Calculated properties

Within WC, Rb4SnO4 (space group P-1) (+2% uniaxial strain along [100]) (remark: doubtful) is found to have an orientationally averaged effective hole mass (harmonic average) of 2.646 m_0.

Within PET-OMAD-S (machine-learned potential), Ag3Cu3In2 (space group Pm) (remark: without LO-TO splitting) is found to have a highest phonon wavenumber at q = 0 (without LO–TO splitting) of 187 cm-1.

Ta5Ge3 (space group I4/mcm) ((001) in-plane biaxial strain of -1%) was studied in PET-OMAD-S (machine-learned potential), where its cell volume per atom equals 16.1 Å³ per atom.

Within PBE, K6ZnSe4 (space group P63mc) ((0001) in-plane biaxial strain of -1.5%) is found to have a cell volume per atom of 32.8 Å³ per atom.

Within PBE, FeCoSn2 (space group P6/mmm) (+2.4% biaxial strain in the (0001) plane) is found to have an εzz (z normal to the (0001) plane) of -1.108 %.

Within SevenNet-0 (machine-learned potential), In2SbAs (space group P-4m2) is found to have a cell volume per atom of 33.0 Å³ per atom.

ScMn6Sn6 (space group P6/mmm) (alternating spin-up and spin-down (10-11) planes) was studied in PBEsol, where its D_calc equals 8.248 g/cm3 and its average nearest-neighbour interatomic distance equals 2.712 Å.

Within PBEsol, FeNiBP (space group Pm) (at 8 GPa) is found to have a lattice parameter along the a axis of 4.065 Å, a lattice constant b of 3.199 Å, a unit-cell parameter c of 5.636 Å, a D_calc of 7.090 g/cm3, an average nearest-neighbour interatomic distance of 2.036 Å and a minimum distance from P to its nearest neighbors of 1.963 Å.

Sc2Sb2S3Se3 (space group R3m) (at 1 GPa) was studied in optB88-vdW, where its electron band mass equals 0.77 m_0.

Within LDA, Sr2HfTiO6 (space group P4/mmm) (uniaxial strain ε = +2% along [100]) is found to have an electron band mass of 0.60 m_0.

Within PBE+D4, In2GaAs3 (space group I-4m2) (+1.2% biaxial strain in the (001) plane) is found to have a cell volume per atom of 27.0 Å³ per atom.

Within r2SCAN+SOC, TiZrGe (space group Cmcm) ((001) in-plane biaxial strain of -2.4%) (remark: doubtful: it includes the strain energy of another functional's geometry) is found to have an elastic strain energy of 32.22 meV atom⁻¹.

Within r2SCAN, Ge3Si (space group P-4m2) is found to have a bulk elastic modulus of 76 GPa.

Cs2CdSnBr5Cl (space group Amm2) (at 2 GPa) was studied in SevenNet-0 (machine-learned potential), where its cell volume per atom equals 34.6 Å³ per atom.

Within LDA, Fe5Ni (space group P-6m2) (in the Ru5Ni lattice) is found to have a computed electronic band gap of 0.00 eV.

Within CHGNet 0.3.0 (machine-learned potential), HgZnS2 (space group R3m) ((11-20) in-plane biaxial strain of -0.8%) is found to have an elastic strain energy of 0.494 meV atom⁻¹ and an average in-plane normal stress (+ tensile, − compressive) of -0.424 GPa.

YInGa2Al2P6 (space group Cm) was studied in PBEsol, where its cell volume per atom equals 22.6 Å³ per atom.

Within PBEsol, BaSrF2Cl2 (space group R-3m) is found to have a cell volume per atom of 25.1 Å³ per atom.

Cs2AgCr3F12 (space group R-3m) was studied in r2SCAN, where its net spin moment equals 0.50 μ_B/atom.

Within PBE, Sr3CdPtO6 (space group R-3c) (in the Sr3MgPtO6 lattice) is found to have an average nearest-neighbour interatomic distance of 2.197 Å and a mean bond length between the Cd site and its 6 nearest neighbours of 2.323 Å.

V2SiGe3 (space group Amm2) was studied in r2SCAN (remark: doubtful: it includes the strain energy of another functional's geometry), where its formation energy equals -0.13 eV per atom.

WTiC (space group R3m) was studied in PBEsol, where its D_calc equals 10.85 g/cm3, its average nearest-neighbour interatomic distance equals 2.093 Å, its lattice parameter along the a axis equals 3.000 Å, its unit-cell parameter c equals 14.36 Å and its mean bond length between the Ti site and its 3 nearest neighbours equals 2.089 Å.

Within rigid-ion Morse (force field), BaSr2Sn3O9 (space group P4/mmm) is found to have a cell volume per atom of 13.7 Å³ per atom.

Within r2SCAN, LaYAl2O6 (space group R32) is found to have a formation energy of -3.60 eV per atom.